Simulation summary

Crystal  Space group  Method  Result
C₁₅H₇FO₂  P1̄  r²SCAN+rVV10  convex hull distance ΔE_hull 262 meV per atom; energy of cohesion 5.71 eV/atom; mass per unit volume 1.59 g/cm³
half-Heusler NiTbSb  -  r2SCAN  G-modulus 61.6 GPa; E 153 GPa; Poisson's ratio ν 0.24; mass per unit volume 8.88 g/cm³; bulk modulus B 99.4 GPa; universal anisotropy 0.29
CeH₂CP₂O₆  C2/m  r²SCAN+U  electron effective mass along a 21 m_0
La2Rh3AuAs4  P-4m2  r2SCAN  avg. Bader vol. (La) 21.1 Å3; avg. Bader vol. (Rh) 18.6 Å3; avg. Bader vol. (Au) 21.0 Å3; avg. Bader vol. (As) 18.4 Å3
KCuPO₄ (potassium copper phosphate)  P2₁  HSE06  theoretical band gap E_g 3.84 eV
CrAlSe₃  Cmc2₁  r²SCAN+rVV10  in-plane electron mass 0.84 m_0; DOS effective mass m_d* of the conduction band 0.90 m_0; 300 K effective density of conduction-band states N_C 2.1e+19 cm⁻³; spacing of the two lowest conduction bands in the spin channel of the CBM 0.17 eV; energy of the opposite-spin conduction band minimum above the CBM 1.09 eV; effective mass of holes 1.4 m_0
InAg₂SrF₈  P1̄  r2SCAN  electric field gradient V_zz at Ag -8.92 ×10²¹ V/m²; EFG asymmetry (Ag) 0.99; electric field gradient V_zz at Sr 3.02 ×10²¹ V/m²; EFG asymmetry (Sr) 0.67; abs(C_Q) for Sr 22.2 MHz; Sr NQR frequency ν_NQR (highest line) 3.57 MHz
Ba2Pd3AgGa4  P-4m2  r2SCAN  Ba 5d projected DOS at the Fermi level (states/eV per Ba atom) 0.59; Pd 4d projected DOS at the Fermi level (states/eV per Pd atom) 0.22; Ag 4d projected DOS at the Fermi level (states/eV per Ag atom) 0.068; Ga 4s projected DOS at the Fermi level (states/eV per Ga atom) 0.059; Ga 4p projected DOS at the Fermi level (states/eV per Ga atom) 0.71
SnNa  I4₁/acd  r2SCAN  theoretical minimum vertical gap between the valence and conduction bands 0.71 eV; theoretical band gap including spin-orbit coupling 0.69 eV
Ca4AsI5  C2/m  r²SCAN+rVV10 shifted to the HSE06 gap  photon energy at which the direct absorption coefficient reaches 1 μm⁻¹ 2.79 eV; theoretical onset–gap separation (E_onset − E_gap) 0.07 eV; photon energy at which the direct absorption coefficient reaches 10 μm⁻¹ 3.53 eV; direct contribution to the absorption coefficient at 589 nm 0.00 per μm; ideal solar cell efficiency for a 0.5 μm thick absorber with direct absorption only 6.7 %
Ni₂CaTl₃F₉  P3̄m1  r²SCAN+U  abs(C_Q) for Ni 0.231 MHz; Ni NQR frequency ν_NQR (highest line) 0.116 MHz
ZrZnMgO₄  Imma  r2SCAN  electron effective mass along a 0.45 m_0; electron effective mass along b 0.55 m_0; c-axis electron effective mass 0.57 m_0
Sc8IrIn2  Immm  r2SCAN  volume 22.5 Å^3/atom
ZnPdYSi₂  I4̄m2  r2SCAN  intraband plasma frequency 4.49 eV; rms band velocity at the Fermi level 8.24 ×10⁵ m/s; electrical resistivity times electron MFP 20.4 ×10⁻¹⁶ Ω m²; minimum plasma frequency 4.13 eV; Drude plasma energy (maximum over directions) 4.67 eV; ρλ product along the best axis 20.1 ×10⁻¹⁶ Ω m²
AgPd₂Mg₆  P3̄m1  r2SCAN  worst-axis resistivity scaling figure of merit ρ_0 × λ 10.8 ×10⁻¹⁶ Ω m²
BiTeI (bismuth telluroiodide)  P3m1  r²SCAN+rVV10  C11 50.0 GPa; C12 14.4 GPa; C13 10.7 GPa; C33 25.0 GPa; C44 9.3 GPa; C14 -5.0 GPa
Y6C2Te3S  C2/m  r2SCAN  bulk elastic modulus 86 GPa
CuRuCaGe₂  I4̄m2  r2SCAN  C11 156 GPa; C12 57.1 GPa; C13 79.2 GPa; C33 143 GPa; C44 58.2 GPa; C66 44.5 GPa
PdAl2  Pnma  r2SCAN  lightness in the CIE L*a*b* color space 81; CIELAB red-green coordinate a* -1; CIELAB yellow-blue coordinate b* -1; chroma C* 2
Zn₄Ni₅W  P4/mmm  r2SCAN  density of states at the Fermi level 0.40 per eV per atom
C₁₄H₁₆N₂OS  P2₁  r²SCAN+rVV10  energy offset between the first and second valence bands 0.01 eV
CsGdMgTe3  Cmcm  r²SCAN+rVV10  cesium 5p occupation number per atom 6.0; centroid of the occupied Cs 5p PDOS (E_VBM = 0) -8.23 eV; gadolinium 5d occupation number per atom 1.9; gadolinium 4f occupation number per atom 7.1; centroid of the occupied Gd 4f PDOS (E_VBM = 0) -5.03 eV; tellurium 5s occupation number per atom 1.8
Sr2Os3B5  C2  r2SCAN  worst-axis resistivity scaling figure of merit ρ_0 × λ 38.4 ×10⁻¹⁶ Ω m²
AgTlNa₂Br₆  R3  HSE06  theoretical band gap E_g 1.34 eV
Ga₄PtPd₃  R3  r2SCAN  minimum Pt–Ga interatomic distance 2.54 Å; minimum Pd–Ga interatomic distance 2.55 Å
MgCoGe2O6  P-1  r²SCAN+U  m_e* 0.37 m_0
Ga₅CuMo₂  Cmmm  r2SCAN  imaginary dielectric function ε_2 (interband only) at 0.5 eV 6.3; imaginary dielectric function ε_2 (interband only) at 0.75 eV 9.9; imaginary dielectric function ε_2 (interband only) at 1 eV 10; imaginary dielectric function ε_2 (interband only) at 1.25 eV 11; imaginary dielectric function ε_2 (interband only) at 1.5 eV 12; imaginary dielectric function ε_2 (interband only) at 2 eV 20
AlTa₄C₂  Cmcm  r2SCAN  Ta 5d projected DOS at the Fermi level (states/eV per Ta atom) 0.51; Al 3p projected DOS at the Fermi level (states/eV per Al atom) 0.12; C 2p projected DOS at the Fermi level (states/eV per C atom) 0.082
Ti₂ZnSrO₆  C2/c  r2SCAN  electron effective mass along a direction 16° from [101̄] 2.0 m_0; electron effective mass along a direction 7° from [101] 6.0 m_0
NiZn₂O₄  Imma  HSE06  theoretical minimum vertical gap between the valence and conduction bands 0.96 eV
ordered Ba₀.₅Sr₀.₅Zn₂  Imm2  r2SCAN  energy width ΔE of the hyperbolic window 0.00 eV; mean ε2 over 800–2500 nm (interband only, no Drude term) 38
PaBaRbSe₄  I4mm  r²SCAN+rVV10  effective hole mass parallel to the ab plane 0.97 m_0; m*_h,∥c 0.52 m_0